First-principles data

When Mn5Ir (space group Cmmm) is calculated with r²SCAN, the closest Mn–Mn contact distance is 2.66 Å and the d_NN(Mn–Ir) is 2.67 Å.
We ran r²SCAN on ScMgZrPd (space group P4mm) and found that its d_NN(Mg–Pd) is 2.77 Å, its d_NN(Sc–Pd) is 2.81 Å and its d_NN(Sc–Zr) is 3.14 Å.
When La2MnPt3Sb4 (space group P-4m2) is calculated with r²SCAN, the d_NN(Pt–Sb) is 2.62 Å, the d_NN(Mn–Sb) is 2.72 Å and the d_NN(La–Sb) is 3.50 Å.
When Sc5As2P2 (space group Cmce) is calculated with r²SCAN, the d_NN(Sc–P) is 2.66 Å and the d_NN(Sc–As) is 2.69 Å.
We ran r²SCAN on Ba5(O2)(PO4)3 (space group P6_3/m) and found that its closest O–O contact distance is 1.32 Å, its d_NN(P–O) is 1.55 Å and its d_NN(Ba–O) is 2.64 Å.
We ran r²SCAN on Mn6Ni16Si7 (space group Fm-3m) and found that its d_NN(Ni–Si) is 2.25 Å and its d_NN(Mn–Ni) is 2.62 Å.
When MnNi15As4 (space group P4/mmm) is calculated with r²SCAN, the d_NN(Ni–As) is 2.48 Å, the closest Ni–Ni contact distance is 2.50 Å and the d_NN(Mn–Ni) is 2.52 Å.
We ran r2SCAN+U+rVV10 on Mn2AuI8 (space group C2/m) and found that its d_NN(Au–I) is 2.66 Å and its d_NN(Mn–I) is 2.74 Å.
We ran r²SCAN on Sr2LaTaO6 (space group P2_1/c) and found that its d_NN(Ta–O) is 2.00 Å, its d_NN(La–O) is 2.38 Å and its d_NN(Sr–O) is 2.50 Å.
When Cd2Al2Se5 (space group P2_1) is calculated with r2SCAN+rVV10, the d_NN(Al–Se) is 2.37 Å and the d_NN(Cd–Se) is 2.60 Å.
When Ba6IrAg2Au (space group P2_1/c) is calculated with r²SCAN, the d_NN(Ba–Ir) is 3.02 Å, the d_NN(Ba–Au) is 3.26 Å and the d_NN(Ba–Ag) is 3.45 Å.
We ran r²SCAN on Ca3PdPt8 (space group R-3m) and found that its closest Pt–Pt contact distance is 2.67 Å, its d_NN(Pd–Pt) is 2.68 Å and its d_NN(Ca–Pt) is 3.07 Å.
When YPd14Sb (space group P4/mmm) is calculated with r²SCAN, the closest Pd–Pd contact distance is 2.77 Å, the d_NN(Pd–Sb) is 2.82 Å and the d_NN(Y–Pd) is 2.83 Å.
When Ba2AuInTe5 (space group Cmc2_1) is calculated with r2SCAN+rVV10, the d_NN(In–Te) is 2.78 Å, the d_NN(Au–Te) is 2.84 Å, the closest Te–Te contact distance is 2.98 Å and the d_NN(Ba–Te) is 3.45 Å.
When Sn4O(PO4)2 (space group P2_1/c) is calculated with r²SCAN, the d_NN(P–O) is 1.51 Å and the d_NN(Sn–O) is 2.12 Å.
When tin(II) phenylphosphonate (space group Cc) is calculated with r2SCAN+rVV10, the d_NN(H–C) is 1.08 Å, the closest C–C contact distance is 1.39 Å, the d_NN(P–O) is 1.53 Å and the d_NN(Sn–O) is 2.09 Å.